Q: What does r2SCAN give for In₄Ga₃P₃As₄ in R3m (+3% uniaxial strain along [0001], other dimensions held)?
A: The mean distance to the nearest neighbour is 2.513 Å, the shortest distance from As to its first shell of neighbours is 2.491 Å and the longest distance from As to its first shell of neighbours is 2.701 Å.